{"compound": "atomic I adsorbed on Si-terminated MnP-type RhSi(011) (axes b < a < c) precovered with 8.8 Cl per nm²", "system": "1.58 nm² cell", "method": "rev-vdW-DF2", "remark": "this method missed its lab check on clean surfaces", "E_ads (negative if bound) [eV]": -2.12, "adsorption energy difference from the bare surface (positive if weaker) [eV]": 0.45}
{"compound": "clean wurtzite ZnO(10-10) slab", "system": "ordered monolayer of the thiol C12H23F3S (R-SH → RS* + H*, R = 12,12,12-trifluorododecyl, H* on a surface anion), 2.98 molecules per nm², 1 per cell", "method": "rev-vdW-DF2", "remark": "this kind of calculation missed its lab check; such changes were mostly too negative", "ΔΦ (vacuum level shift, no band bending) [eV]": -0.56}
{"compound": "hydroxylated monoclinic HfO2(001), with 7.6 bridging OH per nm²", "system": "band of the antisymmetric Hf-O stretch of OH bonded to two Hf (4 modes per cell) at the reacting site after the step O-H* + MoO2Cl2 → O-MoO2Cl* + HCl, 1.1 nm² cell", "method": "DFT (PBEsol)", "remark": "not checked against measurements; the product may have lower forms; less sure, as it couples to atoms that were held; rough, from few k-points", "I_IR per cell (in-plane, x + y) [km/mol]": 940}
{"compound": "H2O2-induced oxidation in water of the Cd–Te linkage in a Cd(OH)(H2O)2–TeH cluster representing CdTe", "system": "3 further explicit waters, etchant at 1 mol/L, multistep oxidation", "method": "ωB97M-V/SMD//B3LYP-D4", "remark": "this method missed its lab check; a structure keeps a stray imaginary mode; includes the metal's uptake of water; the metal may hold too few waters", "electronic energy of the seventh transition state relative to the separated reactants (Cd-O forms and Cd-Te breaks) [kJ/mol]": -220.0, "relative electronic energy of the product complex (separated reactants set to zero) [kJ mol⁻¹]": -240.4}
{"compound": "amorphous In-Ga-Zn oxide (In:Ga:Zn = 10:1:1)", "system": "O atom (neighbours In at 2.07 Å (which has 5 O), In at 2.08 Å (5 O), In at 2.17 Å (6 O); 2.62 Å from the defect) at an O vacancy (charge 0; the missing O was bonded to 3 In and 1 Zn; nearest metals In at 2.1 Å, In at 2.1 Å, Zn at 2.6 Å, In at 2.9 Å and Zn at 3.7 Å)", "method": "HSE06 on r2SCAN geometries", "remark": "such values missed their lab check; a learned potential made the glass; the sign means little, as η is near 1", "¹⁷O QCC (C_Q) [MHz]": -4.16, "η (EFG)": 0.90}
{"compound": "clean InP(111)A-2×2", "system": "reaction P2(g) → P2* (adsorption of a growth species), 1.80 nm² cell", "method": "RPBE//r2SCAN+rVV10", "remark": "not checked against measurements", "ΔE_ads (negative when energetically favorable) [eV]": -0.40}
{"compound": "amorphous In-Ga-Zn-O (In:Ga:Zn = 1:4:1)", "system": "In atom (bonded to 6 O; 3.99 Å from the defect) at interstitial H (charge -1; as a hydroxyl; nearest metals Ga at 2.4 Å, Ga at 2.5 Å, In at 2.5 Å, Ga at 3.3 Å and Ga at 3.5 Å)", "method": "LAK on r2SCAN geometries", "remark": "such values missed their lab check, which had only other elements; a learned potential made the glass; the structure isn't a minimum in HSE06; metals trap two of the electrons, and in HSE06 such forms are almost never as stable as charge +1; includes a lasting rearrangement of the glass; the sign means little, as η is near 1", "¹¹⁵In quadrupolar coupling constant C_Q [MHz]": 106}
{"compound": "Ti2AlC", "space_group": "#194", "system": "nitrogen interstitial migration", "method": "PBEsol on rescaled r2SCAN geometries", "remark": "not checked against measurements; reaching this path from the most stable site may cost more", "diffusion barrier in the (001) plane without zero-point correction [eV]": 1.28, "ZPE-corrected (001) in-plane migration barrier (ZPE from r2SCAN) [eV]": 1.26}
{"compound": "reaction Hf(N(CH3)2)Cp(NH)* → Hf(N(CH3)2)(Cp)* + NH* on Hf/N-terminated HfN(100)", "method": "harmonic transition-state theory on rev-vdW-DF2", "remark": "this method missed its lab check on barriers", "decadic logarithm of the forward rate coefficient in s⁻¹ at 200 °C": -8.7, "decadic logarithm of the forward rate coefficient in s⁻¹ at 300 °C": -4.9, "decadic logarithm of the forward rate coefficient in s⁻¹ at 400 °C": -2.2, "300 °C reverse rate constant per site at unit coverages, log10(k/s⁻¹)": 9.0}
{"compound": "amorphous SiOₓ with x = 1.5 (modelled as Si44O66)", "system": "reaction Si-O + NH3 → Si-NH2 + H-O of one molecule with one Si-O bond, at one 1.62 Å bond picked as typical, with the attacked Si bonded to 3 O and 1 Si, and the leaving O to 2 Si at an angle of 150° to the bond", "method": "PBE0-D3(BJ) on r2SCAN+rVV10 geometries", "remark": "not checked against measurements; the glass is a bond-switching model", "pre-reactive complex energy relative to the separated reactants (free molecule and empty glass) [eV]": -0.48}
{"compound": "amorphous In-Ga-Zn-O (In:Ga:Zn = 2:1:3)", "system": "O atom (neighbours Zn at 2.01 Å (which has 4 O), Zn at 2.09 Å (5 O), In at 2.16 Å (6 O), In at 2.30 Å (6 O)), defect-free, quenched sample 1, 1 eV broadening, energy scale calibrated to ZnO's measured peak", "method": "LAK with a full core hole on r2SCAN geometries", "remark": "not checked against measurements; a learned potential made the glass", "X-ray absorption cross-section σ at O K-edge peak 1 of 2 [Mb]": 1.44, "X-ray absorption cross-section σ at the 2nd of 2 O K-edge peaks [Mb]": 0.69}
{"compound": "p(2×2) asymmetric-dimer phase of bare Ge(100)", "system": "band of the Mo-O stretch of O bonded to Mo (one mode per cell) at the reacting site after the step MoO2Cl* → MoO2* + Cl* (earlier: MoO2Cl2 dissociates at its bond to Cl), 1.3 nm² cell", "method": "DFT (PBEsol)", "remark": "the product may have lower forms", "mean length of the bonds involved in the stretch [angstrom]": 1.693}